MoWO4 (molybdenum tungsten oxide) (space group P4/mmm) was studied in hybrid DFT (HSE06), where its net moment equals 0.7 μB per atom.